formula, space group, system, method, remark, result
MgB2C2, Pnnm, -, hybrid DFT (HSE06), -, calculated band gap Eg 2.25 eV
TaWMo₂N₄, C2, "neutral N vacancy (next to 3 Mo, 1 Ta and 2 W), pure-element reservoirs, 24-atom supercell", hybrid DFT (HSE06), doubtful: it includes the strain energy of another functional's geometry, defect formation energy 0.29 eV